At the PBEsol level, a neutral Pd monovacancy (next to 4 Au, 4 Pd and 4 Sn) in Pd2AuSn (space group P4/mmm, No. 123) (32 atoms per supercell) shows a density of states N(E) averaged over approximately EF ± 0.4 eV of 0.488 states/eV per atom.

According to HSE06, La2Pt2Pd4B (space group I4/mmm, No. 139) has a density of states N(E) averaged over approximately EF ± 0.4 eV of 0.279 states/eV per atom.

At the r2SCAN level, a neutral interstitial H atom in Ca2PdAu (space group P4/mmm, No. 123) (32 atoms per supercell) shows a density of states N(E) averaged over approximately EF ± 0.4 eV of 0.447 states/eV per atom.

At the HSE06 level, a Cd atom occupying an Ir lattice site (12-fold site) in Ir3Si (space group I4/mcm, No. 140) (dopant: Cd, 4.17%) shows a density of states N(E) averaged over approximately EF ± 0.4 eV of 0.333 states/eV per atom.